{"formula": "the aqueous cleavage of the Si-Si bond of Si(OH)3-Si(GeH3)3 (a cluster model of SiGe) by water", "case": "3 further explicit waters, in pure water, direct path with no adduct", "xc": "ωB97M-V/C-PCM//B3LYP-D4", "remark": "this method missed its lab check", "Gibbs energy of the reactant complex relative to the separated reactants (25 °C) [kJ/mol]": 15.9, "Gibbs energy of the first transition state relative to the separated reactants (Si-O forms, Si-Si breaks and H transfer, 25 °C) [kJ/mol]": 88.2, "Gibbs energy of the intermediate relative to the separated reactants (with the bond broken and a new group on the center, 25 °C) [kJ/mol]": 54.1, "Gibbs energy of the second transition state relative to the separated reactants (H transfer, 25 °C) [kJ/mol]": 50.4, "Gibbs energy of the product complex relative to the separated reactants (25 °C) [kJ/mol]": -78.3}
{"formula": "aqueous cleavage of the Si-P bond of SiH2(OH)-PH2 (a cluster model of phosphorus-doped silicon) by F⁻ with NH4⁺", "case": "microsolvated by 3 additional H2O, c(preassociated etchant) = 1 mol/L, associative path", "xc": "LC-ωPBE-D3(BJ)/SMD//B3LYP-D4", "remark": "this method missed its lab check", "Gibbs energy of the reactant complex relative to the separated reactants (25 °C) [kJ/mol]": 19.2, "Gibbs energy of the first transition state relative to the separated reactants (Si-F forms, 25 °C) [kJ/mol]": 40.6, "Gibbs energy of the first intermediate relative to the separated reactants (adduct, 25 °C) [kJ/mol]": 31.0, "Gibbs energy of the second transition state relative to the separated reactants (Si-P breaks, 25 °C) [kJ/mol]": 55.8, "Gibbs energy of the second intermediate relative to the separated reactants (with the bond broken and a new group on the center, 25 °C) [kJ/mol]": 39.3, "Gibbs energy of the product complex relative to the separated reactants (25 °C) [kJ/mol]": -41.1}
{"formula": "the aqueous cleavage of the Sn-O bond of Sn(CH3)(OH)2-OSn(OH)2CH3 (a cluster model of a tin-oxo resist) by oxalic acid", "case": "3 further explicit waters, etchant at 1 mol/L, a path on which the metal first binds the new group", "xc": "r2SCAN-D4/SMD//B3LYP-D4", "remark": "this method missed its lab check; includes the metal's uptake of water; the metal may hold too few waters; forms with a further bridge, which can be much lower, were left out", "Gibbs energy of the reactant complex relative to the separated reactants (25 °C) [kJ/mol]": -53.9, "Gibbs energy of the first transition state relative to the separated reactants (Sn-O forms, 25 °C) [kJ/mol]": -24.1, "Gibbs energy of the first intermediate relative to the separated reactants (with the bond whole and a new group other than water on the metal, 25 °C) [kJ/mol]": -58.6, "Gibbs energy of the second intermediate relative to the separated reactants (with the bond whole and a new group other than water on the metal, 25 °C) [kJ/mol]": -98.9, "Gibbs energy of the third transition state relative to the separated reactants (Sn-O breaks, 25 °C) [kJ/mol]": -61.0, "Gibbs energy of the product complex relative to the separated reactants (25 °C) [kJ/mol]": -80.5}
{"formula": "the aqueous cleavage of the Si-O bond of SiF3-OAl(OH)2(H2O) (a cluster model of a silicate of Al) by water", "case": "3 further explicit waters, in pure water, associative path", "xc": "ωB97M-V/C-PCM//B3LYP-D4", "remark": "this method missed its lab check; includes the metal's uptake of water; the metal may hold too few waters; forms with a further bridge, which can be much lower, were left out", "Gibbs energy of the reactant complex relative to the separated reactants (25 °C) [kJ/mol]": -20.7, "Gibbs energy of the first transition state relative to the separated reactants (Si-O forms and H transfer, 25 °C) [kJ/mol]": 9.5, "Gibbs energy of the first intermediate relative to the separated reactants (adduct, 25 °C) [kJ/mol]": -13.9, "Gibbs energy of the second transition state relative to the separated reactants (H transfer, 25 °C) [kJ/mol]": 15.1, "Gibbs energy of the second intermediate relative to the separated reactants (adduct, 25 °C) [kJ/mol]": 6.6, "Gibbs energy of the third transition state relative to the separated reactants (Si-O breaks, 25 °C) [kJ/mol]": 18.1}
{"formula": "Si(C2H5)(CH3)2-OSiH3 (cluster model of a silylated oxide or low-k film) undergoing Si-O bond cleavage by HF in water", "case": "microsolvated by 3 additional H2O, c(etchant) = 1 mol/L, direct path without an adduct", "xc": "ωB97M-V/C-PCM//B3LYP-D4", "remark": "this method missed its lab check", "Gibbs energy of the reactant complex relative to the separated reactants (25 °C) [kJ/mol]": 31.3, "Gibbs energy of the transition state relative to the separated reactants (Si-F forms, Si-O breaks and 4 H transfers, 25 °C) [kJ/mol]": 119.5, "Gibbs energy of the product complex relative to the separated reactants (25 °C) [kJ/mol]": 24.7}
{"formula": "aqueous cleavage of the In-N bond of InCl2(H2O)-NHIn(OH)2(H2O) (a cluster model of InN) by H2O2 (keeping its O-O bond)", "case": "3 added explicit waters, c(etchant) = 1 mol/L, via initial addition of the new group to the metal", "xc": "ωB97M-V/C-PCM//B3LYP-D4", "remark": "this method missed its lab check; includes the metal's uptake of water; the metal may hold too few waters; forms with a further bridge, which can be much lower, were left out", "Gibbs energy of the reactant complex relative to the separated reactants (25 °C) [kJ/mol]": -47.0, "Gibbs energy of the first transition state relative to the separated reactants (In-O forms and H transfer, 25 °C) [kJ/mol]": -40.5, "Gibbs energy of the intermediate relative to the separated reactants (with the bond whole and a new group other than water on the metal, 25 °C) [kJ/mol]": -55.7, "Gibbs energy of the second transition state relative to the separated reactants (In-N breaks and 2 H transfers, 25 °C) [kJ/mol]": 4.8, "Gibbs energy of the product complex relative to the separated reactants (25 °C) [kJ/mol]": -73.2}
{"formula": "the aqueous cleavage of the B-O bond of B(OH)2-OSi(OH)3 (a cluster model of borosilicate glass) by H3PO4", "case": "no further explicit waters, etchant at 1 mol/L, associative path", "xc": "LC-ωPBE-D3(BJ)/SMD//B3LYP-D4", "remark": "this method missed its lab check", "Gibbs energy of the reactant complex relative to the separated reactants (25 °C) [kJ/mol]": 5.4, "Gibbs energy of the first transition state relative to the separated reactants (B-O forms and H transfer, 25 °C) [kJ/mol]": 46.6, "Gibbs energy of the intermediate relative to the separated reactants (adduct, 25 °C) [kJ/mol]": 45.0, "Gibbs energy of the second transition state relative to the separated reactants (B-O breaks, 25 °C) [kJ/mol]": 50.0, "Gibbs energy of the product complex relative to the separated reactants (25 °C) [kJ/mol]": 19.9}
{"formula": "Sn–O bond cleavage by HF in the tin silicate cluster model SnF3-OSi(OH)3 in aqueous solution", "case": "3 added explicit waters, c(etchant) = 1 mol/L, via initial addition of the new group to the metal", "xc": "LC-ωPBE-D3(BJ)/SMD//B3LYP-D4", "remark": "this method missed its lab check; includes the metal's uptake of water; the metal may hold too few waters; forms with a further bridge, which can be much lower, were left out", "Gibbs energy of the reactant complex relative to the separated reactants (25 °C) [kJ/mol]": -104.1, "Gibbs energy of the first transition state relative to the separated reactants (Sn-F forms, 25 °C) [kJ/mol]": -52.4, "Gibbs energy of the first intermediate relative to the separated reactants (with the bond whole and a new group other than water on the metal, 25 °C) [kJ/mol]": -116.7, "Gibbs energy of the second transition state relative to the separated reactants (H transfer, 25 °C) [kJ/mol]": -111.7, "Gibbs energy of the second intermediate relative to the separated reactants (with the bond whole and a new group other than water on the metal, 25 °C) [kJ/mol]": -122.7, "Gibbs energy of the third transition state relative to the separated reactants (Sn-O breaks, 25 °C) [kJ/mol]": -63.6}
{"formula": "the aqueous oxidation of the Si-Si bond of SiF3-SiH2CH3 (a cluster model of carbon-doped silicon) by H2O2", "case": "3 further explicit waters, etchant at 1 mol/L, multistep oxidation", "xc": "ωB97M-V/SMD//B3LYP-D4", "remark": "this method missed its lab check", "Gibbs energy of the reactant complex relative to the separated reactants (25 °C) [kJ/mol]": 27.1, "Gibbs energy of the intermediate relative to the separated reactants (adduct, 25 °C) [kJ/mol]": 38.4, "Gibbs energy of the second transition state relative to the separated reactants (Si-O forms, Si-Si breaks, O-O breaks and H transfer, 25 °C) [kJ/mol]": 71.1, "Gibbs energy of the product complex relative to the separated reactants (25 °C) [kJ/mol]": -533.9}
{"formula": "aqueous oxidation of the Si-Si bond of SiH(OH)-SiH2 in the ring SiH(OH)(SiH2)3 (a cluster model of amorphous silicon) by H2O2", "case": "3 extra explicit H2O, [etchant] = 1 M, multistep oxidation pathway", "xc": "LC-ωPBE-D3(BJ)/SMD//B3LYP-D4", "remark": "this method missed its lab check", "Gibbs energy of the reactant complex relative to the separated reactants (25 °C) [kJ/mol]": 27.3, "Gibbs energy of the intermediate relative to the separated reactants (adduct, 25 °C) [kJ/mol]": 69.6, "Gibbs energy of the second transition state relative to the separated reactants (Si-O forms, Si-Si breaks, O-O breaks and 4 H transfers, 25 °C) [kJ/mol]": 94.4, "Gibbs energy of the product complex relative to the separated reactants (25 °C) [kJ/mol]": -531.1}
{"formula": "Si–N bond rupture upon HF attack on the silicon nitride model compound SiF3-NHSiH3 in aqueous media", "case": "6 additional explicit water molecules, 1 M etchant, associative mechanism", "xc": "PBE0-D3(BJ)/SMD//B3LYP-D4", "remark": "this method missed its lab check", "Gibbs energy of the reactant complex relative to the separated reactants (25 °C) [kJ/mol]": 33.5, "Gibbs energy of the first transition state relative to the separated reactants (Si-F forms and H transfer, 25 °C) [kJ/mol]": 37.0, "Gibbs energy of the first intermediate relative to the separated reactants (adduct, 25 °C) [kJ/mol]": -7.1, "Gibbs energy of the second transition state relative to the separated reactants (H transfer, 25 °C) [kJ/mol]": -1.1, "Gibbs energy of the second intermediate relative to the separated reactants (adduct, 25 °C) [kJ/mol]": -15.0, "Gibbs energy of the third transition state relative to the separated reactants (Si-O forms, 25 °C) [kJ/mol]": 8.6}
{"formula": "aqueous-phase scission of the silicon–oxygen bond in Si(OH)F2-OSiH3 (a molecular model for SiO2) by H3PO4", "case": "1 extra explicit H2O, etchant concentration 1 mol/L, stepwise via adduct", "xc": "PBE0-D3(BJ)/SMD//B3LYP-D4", "remark": "this method missed its lab check", "Gibbs energy of the reactant complex relative to the separated reactants (25 °C) [kJ/mol]": 14.8, "Gibbs energy of the first intermediate relative to the separated reactants (adduct, 25 °C) [kJ/mol]": 24.7, "Gibbs energy of the second intermediate relative to the separated reactants (adduct, 25 °C) [kJ/mol]": 53.7, "Gibbs energy of the third transition state relative to the separated reactants (Si-O breaks, 25 °C) [kJ/mol]": 55.0, "Gibbs energy of the product complex relative to the separated reactants (25 °C) [kJ/mol]": 27.7}
{"formula": "cleavage of the Si-C bond in Si(OH)3-CF3 by aqueous F⁻, a cluster model for as-deposited and plasma-treated low-k dielectrics", "case": "3 additional explicit water molecules, 1 M etchant, associative mechanism", "xc": "LC-ωPBE-D3(BJ)/SMD//B3LYP-D4", "remark": "this method missed its lab check", "Gibbs energy of the reactant complex relative to the separated reactants (25 °C) [kJ/mol]": 8.5, "Gibbs energy of the first transition state relative to the separated reactants (Si-F forms, 25 °C) [kJ/mol]": 23.9, "Gibbs energy of the intermediate relative to the separated reactants (adduct, 25 °C) [kJ/mol]": -12.5, "Gibbs energy of the second transition state relative to the separated reactants (Si-C breaks and H transfer, 25 °C) [kJ/mol]": 67.0, "Gibbs energy of the product complex relative to the separated reactants (25 °C) [kJ/mol]": -78.5}
{"formula": "wet chemical oxidation of the Si-Si bond in silicon (cluster model Si(SiH3)(OH)2-SiH3) by aqueous HO2⁻", "case": "oxidation via a stepwise pathway, no additional explicit solvent water, etchant at 1 M", "xc": "ωB97M-V/C-PCM//B3LYP-D4", "remark": "this method missed its lab check; with so few waters the separated reactants lie too high, so the etchant seems too reactive", "Gibbs energy of the reactant complex relative to the separated reactants (25 °C) [kJ/mol]": -49.7, "Gibbs energy of the first transition state relative to the separated reactants (Si-O forms and H transfer, 25 °C) [kJ/mol]": -26.1, "Gibbs energy of the intermediate relative to the separated reactants (adduct, 25 °C) [kJ/mol]": -58.9, "Gibbs energy of the second transition state relative to the separated reactants (Si-O forms, Si-Si breaks and O-O breaks, 25 °C) [kJ/mol]": -46.7, "Gibbs energy of the product complex relative to the separated reactants (25 °C) [kJ/mol]": -598.1}
{"formula": "Ti–O bond cleavage in the titanium silicate cluster model Ti(OH)3–OSi(OH)3 by HF with H3O⁺ in aqueous solution", "case": "1 M pre-complexed etchant, +3 explicit H2O, new metal-ligand bond forms first", "xc": "ωB97M-V/SMD//B3LYP-D4", "remark": "this method missed its lab check; includes the metal's uptake of water; the metal may hold too few waters; forms with a further bridge, which can be much lower, were left out", "Gibbs energy of the reactant complex relative to the separated reactants (25 °C) [kJ/mol]": -27.1, "Gibbs energy of the first intermediate relative to the separated reactants (with the bond whole and a new group other than water on the metal, 25 °C) [kJ/mol]": -69.5, "Gibbs energy of the second intermediate relative to the separated reactants (with the bond whole and a new group other than water on the metal, 25 °C) [kJ/mol]": -47.8, "Gibbs energy of the third transition state relative to the separated reactants (Ti-O breaks, 25 °C) [kJ/mol]": -31.4, "Gibbs energy of the product complex relative to the separated reactants (25 °C) [kJ/mol]": -41.7}
{"formula": "aqueous cleavage of the Si-O bond of Si-OH at a corner of the cage Si4O6, whose other corners bear H (a cluster model of SiO2) by OH⁻", "case": "3 additional explicit water molecules, 1 M etchant, associative mechanism", "xc": "ωB97M-V/SMD//B3LYP-D4", "remark": "this method missed its lab check", "Gibbs energy of the reactant complex relative to the separated reactants (25 °C) [kJ/mol]": -35.5, "Gibbs energy of the first transition state relative to the separated reactants (Si-O forms and 2 H transfers, 25 °C) [kJ/mol]": 28.6, "Gibbs energy of the first intermediate relative to the separated reactants (adduct, 25 °C) [kJ/mol]": -28.4, "Gibbs energy of the second transition state relative to the separated reactants (Si-O forms and 2 H transfers, 25 °C) [kJ/mol]": 23.7, "Gibbs energy of the second intermediate relative to the separated reactants (adduct, 25 °C) [kJ/mol]": -11.6, "Gibbs energy of the third transition state relative to the separated reactants (Si-O breaks, 25 °C) [kJ/mol]": -10.1}
{"formula": "the aqueous cleavage of the Sc-N bond of Sc(OH)F(H2O)-NHSc(OH)2(H2O) (a cluster model of ScN) by water", "case": "3 further explicit waters, in pure water, hydrolysis", "xc": "r2SCAN-D4/SMD//B3LYP-D4", "remark": "this method missed its lab check; includes the metal's uptake of water; the metal may hold too few waters; forms with a further bridge, which can be much lower, were left out", "Gibbs energy of the reactant complex relative to the separated reactants (25 °C) [kJ/mol]": -73.3, "Gibbs energy of the transition state relative to the separated reactants (Sc-N breaks and H transfer, 25 °C) [kJ/mol]": -32.1, "Gibbs energy of the product complex relative to the separated reactants (25 °C) [kJ/mol]": -138.7}
{"formula": "acid hydrolysis of the Si–O bond in the SiO2 cluster model Si(OH)2F-OSi(OH)3 by aqueous H3O⁺", "case": "2 additional explicit water molecules, 1 M etchant, associative mechanism", "xc": "r2SCAN-D4/SMD//B3LYP-D4", "remark": "this method missed its lab check; probably too high, as the hydronium must stay beside the bond", "Gibbs energy of the reactant complex relative to the separated reactants (25 °C) [kJ/mol]": 17.3, "Gibbs energy of the first transition state relative to the separated reactants (Si-O forms, 25 °C) [kJ/mol]": 55.0, "Gibbs energy of the first intermediate relative to the separated reactants (adduct, 25 °C) [kJ/mol]": 50.3, "Gibbs energy of the second transition state relative to the separated reactants (H transfer, 25 °C) [kJ/mol]": 77.5, "Gibbs energy of the second intermediate relative to the separated reactants (adduct, 25 °C) [kJ/mol]": 76.2, "Gibbs energy of the product complex relative to the separated reactants (25 °C) [kJ/mol]": 42.7}
{"formula": "splitting of Si(CH3)F2–OSiH3 (a cluster mimicking low-k organosilica) at the Si–O bond by F⁻ in water", "case": "3 additional explicit water molecules, 1 M etchant, associative mechanism", "xc": "DLPNO-CCSD(T)/CBS//B3LYP-D4 plus ωB97M-V/SMD solvation", "remark": "this method missed its lab check", "Gibbs energy of the reactant complex relative to the separated reactants (25 °C) [kJ/mol]": 30.6, "Gibbs energy of the first transition state relative to the separated reactants (Si-F forms, 25 °C) [kJ/mol]": 33.9, "Gibbs energy of the intermediate relative to the separated reactants (adduct, 25 °C) [kJ/mol]": 16.2, "Gibbs energy of the product complex relative to the separated reactants (25 °C) [kJ/mol]": 28.9}
{"formula": "reaction of the SiGe model cluster GeH(SiH3)2-SiH3 with OH⁻ and N(CH3)4⁺ in water that breaks the Ge–Si bond", "case": "explicit solvation by 3 extra waters, 1 molar etchant in preassociated form, direct channel, not via an adduct", "xc": "PBE0-D3(BJ)/SMD//B3LYP-D4", "remark": "this method missed its lab check", "Gibbs energy of the reactant complex relative to the separated reactants (25 °C) [kJ/mol]": 28.8, "Gibbs energy of the first transition state relative to the separated reactants (Ge-O forms, Ge-Si breaks and H transfer, 25 °C) [kJ/mol]": 111.0, "Gibbs energy of the intermediate relative to the separated reactants (with the bond broken and a new group on the center, 25 °C) [kJ/mol]": 111.1, "Gibbs energy of the second transition state relative to the separated reactants (H transfer, 25 °C) [kJ/mol]": 115.9, "Gibbs energy of the product complex relative to the separated reactants (25 °C) [kJ/mol]": 43.2}
{"formula": "the aqueous cleavage of the Ga-N bond of GaCl2(H2O)-NHGa(OH)2(H2O) (a cluster model of GaN) by H3PO4", "case": "3 further explicit waters, etchant at 1 mol/L, a path on which the metal first binds the new group", "xc": "ωB97M-V/SMD//B3LYP-D4", "remark": "this method missed its lab check; includes the metal's uptake of water; the metal may hold too few waters; forms with a further bridge, which can be much lower, were left out", "Gibbs energy of the reactant complex relative to the separated reactants (25 °C) [kJ/mol]": -3.9, "Gibbs energy of the first transition state relative to the separated reactants (Ga-O forms, 25 °C) [kJ/mol]": 8.4, "Gibbs energy of the intermediate relative to the separated reactants (with the bond whole and a new group other than water on the metal, 25 °C) [kJ/mol]": -21.2, "Gibbs energy of the second transition state relative to the separated reactants (Ga-N breaks, 25 °C) [kJ/mol]": 37.6, "Gibbs energy of the product complex relative to the separated reactants (25 °C) [kJ/mol]": -52.7}
{"formula": "acidic hydrolysis of GeH3-H with H3O⁺ in aqueous solution (Ge–H bond scission)", "case": "microsolvated by 3 additional H2O, c(etchant) = 1 mol/L, direct path without an adduct", "xc": "DLPNO-CCSD(T)/CBS//B3LYP-D4 plus ωB97M-V/SMD solvation", "remark": "this method missed its lab check", "Gibbs energy of the reactant complex relative to the separated reactants (25 °C) [kJ/mol]": 33.0, "Gibbs energy of the transition state relative to the separated reactants (Ge-O forms, Ge-H breaks and 2 H transfers, 25 °C) [kJ/mol]": 154.8, "Gibbs energy of the product complex relative to the separated reactants (25 °C) [kJ/mol]": 26.0}
{"formula": "aqueous-phase oxidation of the Si-Si bond of SiH3-SiH3 (Si cluster model) by Br2", "case": "oxidation in a single elementary step, 1 molar etchant, 3 more waters included explicitly", "xc": "LC-ωPBE-D3(BJ)/SMD//B3LYP-D4", "remark": "this method missed its lab check", "Gibbs energy of the reactant complex relative to the separated reactants (25 °C) [kJ/mol]": 31.4, "Gibbs energy of the transition state relative to the separated reactants (Si-O forms, Si-Br forms, Si-Si breaks and Br-Br breaks, 25 °C) [kJ/mol]": 101.6, "Gibbs energy of the product complex relative to the separated reactants (25 °C) [kJ/mol]": -283.7}
{"formula": "Si–C bond cleavage by aqueous OH⁻ in the low-k organosilicate cluster model Si(OH)3-CH3", "case": "6 additional explicit water molecules, 1 M etchant, associative mechanism", "xc": "ωB97M-V/SMD//B3LYP-D4", "remark": "this method missed its lab check", "Gibbs energy of the reactant complex relative to the separated reactants (25 °C) [kJ/mol]": -12.5, "Gibbs energy of the first transition state relative to the separated reactants (Si-O forms and H transfer, 25 °C) [kJ/mol]": 53.3, "Gibbs energy of the intermediate relative to the separated reactants (adduct, 25 °C) [kJ/mol]": 32.6, "Gibbs energy of the second transition state relative to the separated reactants (Si-C breaks and H transfer, 25 °C) [kJ/mol]": 125.1, "Gibbs energy of the product complex relative to the separated reactants (25 °C) [kJ/mol]": -103.2}